Calculated properties

Formula; System; Functional; Remark; Result
Ca,Mo-codoped polar orthorhombic ZrO2 (Pca2₁) with 3.12% Ca and 3.12% Mo on the cation sites; 0 GPa, one Zr30CaMoO64 quasirandom supercell, spatially uniform +P to −P switching, tetragonal pathway; r2SCAN+rVV10; -; "transition-state volume per cation 34.20 Å³; calculated E_gap (at the transition state) 2.45 eV"
rock salt Al0.75Sc0.25N with Ti on 18.8% of the cation sites and compensating vacancies on 6.25% of the cation sites; stress-free, one quasi-random Al24Sc12Ti9N48 cell; r2SCAN+rVV10; -; V per cation 18.70 Å³
O-doped layered hexagonal Ga0.75Sc0.25N, held flat, with O on 6.25% of anion sites and 2.08% of cation sites vacant for compensation; relaxed lattice parameters and positions (zero stress), one Ga35Sc12N45O3 SQS, no configurational averaging; r2SCAN+rVV10; -; "V per cation 23.01 Å³; axial ratio 1.334"
Y,Ta-codoped polar orthorhombic Hf0.5Zr0.5O2 (Pca2₁) with 12.5% Y and 12.5% Ta on the cation sites; unstressed, one Hf12Zr12Y4Ta4O64 SQS, uniform polarization inversion, SA-type oxygen displacement across the cation planes, Pbcm structure on the path; r2SCAN+rVV10; -; "transition-state volume per cation 33.13 Å³; calculated E_gap (at the transition state) 3.99 eV"
polar orthorhombic (Pca21) HfO2 with uncompensated vacancies on 1.56% of the O sites; stress-free, Hf32O63 cell; r2SCAN+rVV10; -; "V per cation 33.02 Å³; mean polar displacement of the anions from their fluorite sites 0.294 Å"
C-substituted Pca2₁ HfO2, 6.25% of cation sites; 0 GPa, one Hf30C2O64 quasirandom supercell, spatially uniform +P to −P switching, tetragonal pathway; r2SCAN+rVV10; the tetragonal structure is no minimum here, so the path may pass by others; "transition-state volume per cation 33.41 Å³; calculated E_gap (at the transition state) 4.57 eV"
(Ca, Zr)-codoped w-GaN with Ca on 25% and Zr on 25% of cation sites; relaxed lattice parameters and positions (zero stress), one Ga24Ca12Zr12N48 SQS, no configurational averaging; r2SCAN+rVV10; -; "V per cation 27.44 Å³; axial ratio 1.521; average internal parameter u 0.3965"
(Mg, Zr)-codoped w-GaN with Mg on 8.33% and Zr on 8.33% of cation sites; (0001)-oriented film at +2% biaxial strain, single Ga40Mg4Zr4N48 special quasirandom structure; r2SCAN+rVV10; -; "V per cation 24.11 Å³; axial ratio 1.554; average internal parameter u 0.3870; average in-plane normal stress, (σ1 + σ2)/2, tension positive 7.2 GPa"